- alpha-aluminum(III) oxide, Oᵢ, charge -1, spin 1/2, about C2 symmetry, nucleus: Al with 6 O at 1.84 to 2.06 Å, 1.84 Å from the atom with the most spin, mean of 2 alike: HSE06 (remark: this charge is never the stable one) ²⁷Al CQ -8.15 MHz, η_EFG 0.75, site spin magnetisation (Voronoi-cell integration) -0.005 electrons, local s-channel spin population (PAW-sphere projection) -0.001 electrons, site-projected net spin of p character (PAW sphere) -0.003 electrons, integrated d spin density inside the atomic PAW sphere -0.001 electrons